Computed values

Crystal & Theory & Remark & Dielectric constant (electronic part) & Static permittivity ε_s \\
\hline
melt-quenched amorphous In35.4Zn5.8O58.8 & r2SCAN+rVV10 & a learned potential made the glass & 4.64 & 17.5 \\
melt-quenched amorphous Si20.8Ca5.7Ti5.4Al3.9O64.1 & r2SCAN+rVV10 & a learned potential made the glass & 2.72 & 7.20 \\
amorphous Hf35Lu34Zr31 oxide & r2SCAN+rVV10 & a learned potential made the glass & 4.30 & 19.6 \\
amorphous Al67Si33 oxide & r2SCAN+rVV10 & a learned potential made the glass & 2.59 & 6.65 \\
melt-quenched amorphous InGeSbSe (atomic ratio In:Ge:Sb:Se = 16:25:11:48) & r2SCAN+rVV10 & a learned potential made the glass & 12.7 & 23.5 \\
melt-quenched amorphous Zn23.3Ga17.1Sn3.5O56 & r2SCAN+rVV10 & a learned potential made the glass & 3.92 & 12.5 \\
melt-quenched amorphous Sn20In13.9Si1.8O64.3 & r2SCAN+rVV10 & a learned potential made the glass & 4.25 & 14.9 \\
amorphous Sb31As19Se50 & r2SCAN+rVV10 & a learned potential made the glass & 11.3 & 25.5 \\
melt-quenched amorphous SiN0.613 (2.821 g/cc) & r2SCAN+rVV10 & a learned potential made the glass & 9.71 & 14.8 \\
amorphous Al39B38Si23 oxynitride with 47% N & r2SCAN+rVV10 & a learned potential made the glass & 3.14 & 7.12 \\
amorphous Ge26Sn10Se64 & r2SCAN+rVV10 & a learned potential made the glass & 7.43 & 12.1 \\
melt-quenched amorphous GeSiTe (atomic ratio Ge:Si:Te = 26:7:67) & r2SCAN+rVV10 & a learned potential made the glass & 13.7 & 23.1 \\
melt-quenched amorphous Ti21.1La14.7O64.2 & r2SCAN+rVV10 & a learned potential made the glass & 4.62 & 24.8 \\
melt-quenched amorphous B23.1P8.3Ca6.5O62 & r2SCAN+rVV10 & a learned potential made the glass & 2.43 & 6.05 \\
amorphous Si93Al7 oxynitride with 61% N & r2SCAN+rVV10 & a learned potential made the glass & 3.39 & 7.18 \\
melt-quenched amorphous Ge28.1Pb7.9O64 & r2SCAN+rVV10 & a learned potential made the glass & 3.17 & 9.40 \\